## cyclo[C(C(C)(CH₃))CHCC(C)CHCH]_ad + O_ad → cyclo[C(C(C)(CH₂))CHCC(C)CHCH]_ad + OH_ad on the (101̄1) surface of Ru
harmonic transition-state theory on RPBE//rev-vdW-DF2 results
log10 of the site-normalized forward rate constant in s⁻¹ at unit coverages, 200 °C: -4.9
log10 of the site-normalized forward rate constant in s⁻¹ at unit coverages, 300 °C: -1.8
log10 of the site-normalized forward rate constant in s⁻¹ at unit coverages, 400 °C: 0.4
log10 of the backward rate constant in site⁻¹ s⁻¹ at 300 °C and unit coverages: 6.0

## c-[C(C)CHCHCHCH]* → CHCHCHCHCC* on Mo(110)
harmonic transition-state theory on RPBE//rev-vdW-DF2 results
base-10 logarithm of the forward reaction rate constant in s⁻¹ at 200 °C: 8.9
base-10 logarithm of the forward reaction rate constant in s⁻¹ at 300 °C: 9.6
base-10 logarithm of the forward reaction rate constant in s⁻¹ at 400 °C: 10.1
log10 of the reverse rate constant in s⁻¹ at 300 °C: 4.4

## surface step Ir(CH₃C(O)CC(CH₃)O)(C₂H₄)₂* → Ir(C₂H₄)₂* + CH₃C(O)CC(CH₃)O* on the Ir(111) surface
harmonic transition-state theory on RPBE//rev-vdW-DF2 results
remark: no saddle, as the path falls straight to the products
base-10 logarithm of the forward reaction rate constant in s⁻¹ at 200 °C: 12.9
base-10 logarithm of the forward reaction rate constant in s⁻¹ at 300 °C: 12.8
base-10 logarithm of the forward reaction rate constant in s⁻¹ at 400 °C: 12.7
log10 of the backward rate constant in site⁻¹ s⁻¹ at 300 °C and unit coverages: 4.9

## loss of one H atom from adsorbed CH₃CHCH₂ to the Rh(111) surface, leaving CH₂CHCH₂* and H*, at a CH₃C precoverage of 4.0 per nm², cell cross-section 1.01 nm^2
harmonic transition-state theory on optB88-vdW//rev-vdW-DF2 results
remark: the same calculation in rev-vdW-DF2 missed its lab check on clean surfaces' barriers
base-10 logarithm of the forward reaction rate constant in s⁻¹ at 200 °C: 8.8
base-10 logarithm of the forward reaction rate constant in s⁻¹ at 300 °C: 9.5
base-10 logarithm of the forward reaction rate constant in s⁻¹ at 400 °C: 10.0
log10 of the backward rate constant in site⁻¹ s⁻¹ at 300 °C and unit coverages: 5.1